Computed values

Nb-substituted 2H-WS₂ (P63/mmc, 12.5% of the W sublattice, 2.3×10²¹ dopants/cm³), bulk layered material, ordered neutral dopants, lattice constants fixed at pristine r2SCAN+rVV10 values, SOC neglected / LAK on r2SCAN+rVV10 geometries (remark: not checked against measurements) / hole–dopant scattering potential (rms matrix element × cell volume) for states 1.14 Å⁻¹ apart and 0.96 eV from the band edge 83 eV Å³
P-4m2 Si₃Ge doped with 1.5×10²¹ cm⁻³ Al (12.5% of the Ge sites), periodically doped ordered alloy, neutral impurities, r2SCAN cell parameters from before doping, excluding SOC / LAK on r2SCAN geometries (remark: not checked against measurements) / hole–dopant scattering potential (rms matrix element × cell volume) for states 0.81 Å⁻¹ apart and 0.34 eV from the band edge 96 eV Å³
Al-doped Ge (Fd-3m, 6.8×10²⁰ cm⁻³, 1.56 at.% substitutional Al), neutral dopants on a regular lattice, r2SCAN cell of the dopant-free crystal, SOC off, L valley used for the CBM / r²SCAN (remark: not checked against measurements) / hole–dopant scattering potential (rms matrix element × cell volume) for states 0.55 Å⁻¹ apart and 0.38 eV from the band edge 46 eV Å³
phosphorus-doped 2H-WSe₂ (P63/mmc) at a doping level of 5.0×10²⁰ atoms/cm³ (1.56% Se-site substitution), bulk layered material, ordered neutral dopants, lattice constants fixed at pristine r2SCAN+rVV10 values, SOC neglected / LAK on r2SCAN+rVV10 geometries (remark: not checked against measurements) / hole–dopant scattering potential (rms matrix element × cell volume) for states 0.95 Å⁻¹ apart and 0.27 eV from the band edge 4 eV Å³
2H-MoS2 (P63/mmc) with P on 2.08% of the S sites (7.7×10²⁰ cm⁻³), bulk layered crystal, periodic array of neutral dopants, at the undoped r2SCAN+rVV10 lattice, no spin-orbit coupling / TASK on r2SCAN+rVV10 geometries (remark: not checked against measurements) / hole–dopant scattering potential (rms matrix element × cell volume) for states 0.66 Å⁻¹ apart and 0.62 eV from the band edge 110 eV Å³
F-43m SiGe host with indium incorporated at 0.926% of the germanium lattice positions (2.2×10²⁰ cm⁻³), periodically doped ordered alloy, neutral impurities, r2SCAN cell parameters from before doping, excluding SOC / r²SCAN (remark: not checked against measurements) / hole–dopant scattering potential (rms matrix element × cell volume) for states 0.38 Å⁻¹ apart and 0.14 eV from the band edge 150 eV Å³
2H-phase MoS₂ (P63/mmc) with 4.17% V-for-Mo substitution (dopant concentration 7.7×10²⁰ cm⁻³), bulk layered material, ordered neutral dopants, lattice constants fixed at pristine r2SCAN+rVV10 values, SOC neglected / LAK on r2SCAN+rVV10 geometries (remark: not checked against measurements) / hole–dopant scattering potential (rms matrix element × cell volume) for states 0.66 Å⁻¹ apart and 0.62 eV from the band edge 81 eV Å³
2H-MoS2 (P63/mmc) with V on 12.5% of the Mo sites (2.3×10²¹ cm⁻³), bulk layered crystal, periodic array of neutral dopants, at the undoped r2SCAN+rVV10 lattice, no spin-orbit coupling / LAK on r2SCAN+rVV10 geometries (remark: not checked against measurements) / hole–dopant scattering potential (rms matrix element × cell volume) for states 1.14 Å⁻¹ apart and 0.90 eV from the band edge 63 eV Å³
GaAs (F-43m) with C on 6.25% of the As sites (1.4×10²¹ cm⁻³), periodic array of neutral dopants, at the undoped r2SCAN lattice, no spin-orbit coupling / r²SCAN (remark: not checked against measurements) / hole–dopant scattering potential (rms matrix element × cell volume) for states 0.78 Å⁻¹ apart and 0.29 eV from the band edge 46 eV Å³
F-43m InP host with beryllium incorporated at 3.12% of the indium lattice positions (6.1×10²⁰ cm⁻³), non-SOC calculation, ordered array of charge-neutral dopants, undoped r2SCAN+rVV10 cell parameters / TASK on r2SCAN geometries (remark: not checked against measurements) / hole–dopant scattering potential (rms matrix element × cell volume) for states 0.53 Å⁻¹ apart and 0.23 eV from the band edge 36 eV Å³
Ge (Fd-3m) with Al on 3.12% of the Ge sites (1.4×10²¹ cm⁻³), periodic array of neutral dopants, at the undoped r2SCAN lattice, no spin-orbit coupling, conduction band edge taken at L / r²SCAN (remark: not checked against measurements) / hole–dopant scattering potential (rms matrix element × cell volume) for states 0.78 Å⁻¹ apart and 0.40 eV from the band edge 67 eV Å³
Si3Ge (P-4m2) with Al on 3.12% of the Ge sites (3.8×10²⁰ cm⁻³), ordered alloy, periodic array of neutral dopants, at the undoped r2SCAN lattice, no spin-orbit coupling / LAK on r2SCAN geometries (remark: not checked against measurements) / hole–dopant scattering potential (rms matrix element × cell volume) for states 0.49 Å⁻¹ apart and 0.25 eV from the band edge 28 eV Å³
tantalum-doped 2H-MoS₂ (P63/mmc) at a doping level of 7.7×10²⁰ atoms/cm³ (4.17% Mo-site substitution), bulk layered material, ordered neutral dopants, lattice constants fixed at pristine r2SCAN+rVV10 values, SOC neglected / r2SCAN on r2SCAN+rVV10 geometries (remark: not checked against measurements) / hole–dopant scattering potential (rms matrix element × cell volume) for states 0.66 Å⁻¹ apart and 0.62 eV from the band edge 84 eV Å³
Si (Fd-3m) with Al on 0.781% of the Si sites (3.9×10²⁰ cm⁻³), periodic array of neutral dopants, at the undoped r2SCAN lattice, no spin-orbit coupling / LAK on r2SCAN geometries (remark: not checked against measurements) / hole–dopant scattering potential (rms matrix element × cell volume) for states 0.50 Å⁻¹ apart and 0.23 eV from the band edge 52 eV Å³
cubic SiC (3C, F-43m) with 3.12% of the silicon atoms replaced by boron (1.5×10²¹ cm⁻³), periodic dopants in charge state q = 0, undoped lattice parameters from r2SCAN, w/o SOC / TASK on r2SCAN geometries (remark: not checked against measurements) / hole–dopant scattering potential (rms matrix element × cell volume) for states 0.72 Å⁻¹ apart and 0.16 eV from the band edge 25 eV Å³
heavily B-doped Si₃Ge (P-4m2) with 0.694% substitution on the Si sublattice (2.5×10²⁰ cm⁻³), ordered alloy, periodic array of neutral dopants, site beside 4 Si, at the undoped r2SCAN lattice, site symmetry -42m, no spin-orbit coupling / r²SCAN (remark: not checked against measurements; another form is close in energy, and other methods may prefer it) / hole–dopant scattering potential (rms matrix element × cell volume) for states 0.40 Å⁻¹ apart and 0.08 eV from the band edge 86 eV Å³